{"compound": "RbAl2F6", "space_group": "R-3m", "method": "r²SCAN", "magnetic moment per atom [Bohr magnetons per atom]": 0.00}
{"compound": "AlH3AsO3(OH)3", "space_group": "R3", "method": "r2SCAN+rVV10", "magnetic moment per atom [Bohr magnetons per atom]": 0.00}
{"compound": "RbCuPdSe5", "space_group": "P21/m", "method": "r2SCAN+rVV10", "magnetic moment per atom [Bohr magnetons per atom]": 0.00}
{"compound": "Al(OH)3 (aluminum hydroxide)", "space_group": "R3c", "method": "r2SCAN+rVV10", "magnetic moment per atom [Bohr magnetons per atom]": 0.00}
{"compound": "CeNb2O6", "space_group": "Pnma", "method": "r2SCAN+U", "remark": "the magnetic order is undecided", "magnetic moment per atom [Bohr magnetons per atom]": 0.16}
{"compound": "Ge2Te", "space_group": "P-3m1", "method": "r2SCAN+rVV10", "magnetic moment per atom [Bohr magnetons per atom]": 0.00}
{"compound": "TiS2 (titanium disulfide)", "space_group": "Pnnm", "method": "PBE", "magnetic moment per atom [Bohr magnetons per atom]": 0.00}
{"compound": "elpasolite Cs2NaTlF6", "method": "PBE", "magnetic moment per atom [Bohr magnetons per atom]": 0.00}
{"compound": "KPO3", "space_group": "Cmc21", "method": "PBE", "magnetic moment per atom [Bohr magnetons per atom]": 0.00}
{"compound": "GdYbON", "space_group": "R3m", "method": "r²SCAN", "remark": "the magnetic order is undecided", "magnetic moment per atom [Bohr magnetons per atom]": 1.73}
{"compound": "Fe8O9", "space_group": "P-3", "method": "r2SCAN+U", "magnetic moment per atom [Bohr magnetons per atom]": 0.00}
{"compound": "Ba2NiGe3", "space_group": "P6/mmm", "method": "r²SCAN", "magnetic moment per atom [Bohr magnetons per atom]": 0.00}
{"compound": "CsLi2F3", "space_group": "Cmc21", "method": "r²SCAN", "magnetic moment per atom [Bohr magnetons per atom]": 0.00}
{"compound": "NbV6Ge6", "space_group": "P6/mmm", "method": "r²SCAN", "magnetic moment per atom [Bohr magnetons per atom]": 0.00}
{"compound": "Th2Pa7Co6", "space_group": "R-3", "method": "r²SCAN", "magnetic moment per atom [Bohr magnetons per atom]": 0.00}
{"compound": "Ag3VS4", "space_group": "P42/n", "method": "r2SCAN+rVV10", "magnetic moment per atom [Bohr magnetons per atom]": 0.00}
{"compound": "KVTe2", "space_group": "P-3m1", "method": "r2SCAN+rVV10", "remark": "the magnetic order is undecided", "magnetic moment per atom [Bohr magnetons per atom]": 0.51}
{"compound": "LuPd2Si", "space_group": "Pnma", "method": "PBE", "magnetic moment per atom [Bohr magnetons per atom]": 0.00}
{"compound": "Bi2HgTe4", "space_group": "P3m1", "method": "r2SCAN+rVV10", "magnetic moment per atom [Bohr magnetons per atom]": 0.00}
{"compound": "CsTcH8", "space_group": "P2/m", "method": "r²SCAN", "magnetic moment per atom [Bohr magnetons per atom]": 0.00}
{"compound": "PdTe6Cl2", "space_group": "P21/c", "method": "r2SCAN+rVV10", "magnetic moment per atom [Bohr magnetons per atom]": 0.00}
{"compound": "GdRh6Zn3", "space_group": "P6/mmm", "method": "r²SCAN", "magnetic moment per atom [Bohr magnetons per atom]": 0.54}
{"compound": "LuScN2", "space_group": "P4/mmm", "method": "r2SCAN+rVV10", "magnetic moment per atom [Bohr magnetons per atom]": 0.00}
{"compound": "NaLi3Cu2N2", "space_group": "Pmm2", "method": "HSE06", "magnetic moment per atom [Bohr magnetons per atom]": 0.00}